| Formula | Symmetry | Functional | Volume [A^3/atom] |
|---|---|---|---|
| SnHgSe<sub>2</sub> | R-3m | PET-MAD-S 1.6 (machine-learned potential) | 25 |